Simulation summary

At the HSE06-D3(BJ)//r²SCAN+rVV10 level, the etch step (*C)SiH3 → *CH + SiH2(g) (SiH2 leaving; once the site has reacted with 2 H2) on H/4H-SiC(0001) at a coverage of one H on every surface Si site (0.98 nm² surface cell) (remark: on the hexagonally stacked one of this polytype's two terraces) shows a calculated pre-reaction bandgap of the thin slab with surface states of 3.41 eV, an energy of the highest occupied state of the initial slab, referenced to vacuum of -6.41 eV and a lowest unoccupied level of the slab relative to the vacuum level before reaction of -2.99 eV.

According to r²SCAN, SiGe (F-43m) with 6.25% of the Si atoms replaced by S (1.5×10²¹ cm⁻³) (ordered alloy, neutral dopants in a periodic supercell, undoped r2SCAN lattice parameters, -43m site symmetry, without SOC) (remark: not checked against measurements; another form is close in energy, and other methods may prefer it; its carriers are neither clearly free nor bound; the conduction band edge is ill-defined) has a conduction band edge shift ΔEc on doping (lowest split level) of -0.335 eV, an unfolding weight of the lowest-energy CBM sublevel of 56 %, a shift with doping of the next-to-lowest level of the split conduction band minimum (CBM) of 0.194 eV and a spectral weight carried by the second-lowest level arising from the conduction-band-edge splitting of 37 %.

According to LAK on r²SCAN geometries, an In atom (bonded to 6 O; 2.75 Å from the defect) at interstitial H (charge -1; as a hydroxyl; nearest metals Zn at 2.4 Å, In at 2.5 Å, Zn at 2.6 Å, In at 2.8 Å and In at 3.1 Å) in amorphous oxide of In and Zn in the atomic ratio 2:1 (remark: such values missed their lab check, which had only other elements; a learned potential made the glass; metals trap two of the electrons, and in HSE06 such forms are almost never as stable as charge +1; includes a lasting rearrangement of the glass; the sign means little, as η is near 1) has a QCC C_Q for In-115 of -151 MHz.

At the HSE06 ΔSCF on r²SCAN+rVV10 geometries level, a surface Al atom (bonded to 3 N, and to F of the adsorbate; 0.1 Å above the adsorbate-free surface's top heavy atom; one of 2 alike) beside intact adsorbed BF3 on clean AlN(10-10) (surface coverage 1.08 nm⁻²) (remark: its lab check passed, but had no case like this; at best metastable, as a reacted form is lower; a bond of the surface opens) shows an EB(Al 2p3/2) − EB(substrate Al 2p3/2) of 0.76 eV.

At the ωB97M-V/C-PCM//B3LYP-D4 level, the aqueous cleavage of the Ge-O bond of Ge(OGeH3)2(OH)-OGeH3 (a cluster model of GeO2) by H3PO4 (3 further explicit waters, etchant at 1 mol/L, associative path) (remark: this method missed its lab check) shows a Gibbs energy change ΔG for forming the prereaction complex from the separated reactants at 25 °C of 5.8 kJ/mol, a ΔG_TS1 relative to the sum of the isolated reactants (Ge–O bond making, T = 25 °C) of 14.1 kJ/mol, a ΔG(INT1, adduct) at 25 °C relative to separated reactants of 5.0 kJ/mol, a G_rel of the 2nd TS (2 H transfers, T = 25 °C, zero at isolated reactants) of 45.6 kJ/mol, a G(INT2, adduct) − G(separated reactants) at 25 °C of 16.8 kJ/mol and a Gibbs free energy change from the isolated reactants to transition state 3 (germanium–oxygen bond scission) at 25 °C of 28.8 kJ/mol.

According to LAK ΔSCF on r²SCAN geometries, a Ga atom (neighbours O at 1.87, 2.00, 2.05 and 2.06 Å; H at 1.52 Å; nearest metal Ga at 3.03 Å; 1.52 Å from the defect) at an O vacancy with one H 2.5 Å away (charge -1; as H on metal; the missing O was bonded to 3 Ga; the metals nearest to the vacant site are Ga at 1.1 Å, Ga at 1.6 Å, Ga at 2.5 Å, Ga at 3.1 Å and Ga at 3.4 Å) in glassy Ga2O3 (remark: not checked against measurements; a learned potential made the glass; metals trap two of the electrons; without the cell's charged background, about 0.2 eV higher per unit of positive charge) has a Ga 2p core-level shift (CLS) from the mean Ga binding energy in the pristine film of -0.48 eV.

According to transition-state theory with Eckart tunneling on PW6B95-D3(BJ)//ωB97X-D3(BJ), the gas-phase formation of V(SiH3)Cl3 and HCl from VCl4 and SiH4 by silylation (remark: not checked against measurements) has a log₁₀[k∞(100 °C)/(cm³ molec⁻¹ s⁻¹)] of -33.9, a log₁₀[k∞(200 °C)/(cm³ molec⁻¹ s⁻¹)] of -29.3, a log₁₀[k∞(300 °C)/(cm³ molec⁻¹ s⁻¹)] of -26.2 and a log₁₀[k∞(400 °C)/(cm³ molec⁻¹ s⁻¹)] of -24.1.

According to r²SCAN, the antipolar Pbca polymorph of Hf0.5Zr0.5O2 containing 6.25% lanthanum in its cation sublattice and 3.12% chlorine in its anion sublattice (fully relaxed, single Hf15Zr15La2O62Cl2 SQS) (remark: not checked against measurements) has an energy referenced to the polar Pca21 structure of -15.5 meV per formula unit.

At the r²SCAN+rVV10 level, layered hexagonal (held flat) Al0.67Sc0.33N with Y on 16.7% of the cation sites (clamped to the wurtzite phase's (0001) plane at -1% biaxial strain, one quasi-random Al24Sc16Y8N48 cell) shows a mean atomic charge of Al from Bader analysis of 2.50 e, a mean atomic charge of Sc from Bader analysis of 1.86 e, a mean atomic charge of Y from Bader analysis of 1.94 e and a mean atomic charge of N from Bader analysis of -2.19 e.

According to RPBE on rescaled r²SCAN geometries, interstitial C in Ni2Al3 in P-3m1 (another low site, C next to 5 Al, host Ni displaced off the lattice sites, 0.71 Å from the nearest ideal Ni site) (remark: not checked against measurements) has an E − E_ref (no ZPE, ref. = most stable site in r2SCAN, with C adjacent to 1 Ni + 4 Al) of 0.13 eV.

According to r²SCAN on r²SCAN+rVV10 geometries, a Si atom (in C4H12NSi; bonded to 2 H and N, and to Si of the surface) of reacted SiH2(NEt2)2 (split into C4H12NSi (on Si) and C4H10N (on Si)) on Si(100)-p(2×2) (clean, buckled dimers) (surface coverage 0.42 nm⁻²) (remark: other products may be lower) has a net Bader charge of the silicon atom in the ground state of 1.74 e, a QTAIM charge of Si in the presence of the core hole, including the hole's charge of 1.05 e and a Bader electron gain ΔN of the adsorbate in response to core ionization (overestimates the transferred charge) of 0.70.

At the RPBE level, a lone Ni atom adsorbed on Co(0001) with both in-plane lattice constants expanded by 1.5% shows a closest Co separation at the diffusion saddle point (lowest-barrier hop) of 2.27 angstrom, an adatom height at the transition state of the easiest hop, relative to the clean surface's outermost atom of 1.78 angstrom, an atoms-in-molecules (AIM) charge at the saddle point of the minimum-barrier hop of -0.06 e and a magnitude of the Hirshfeld atomic spin population N↑ − N↓ of the adatom at the easiest hop's saddle point of 0.96 Bohr magnetons.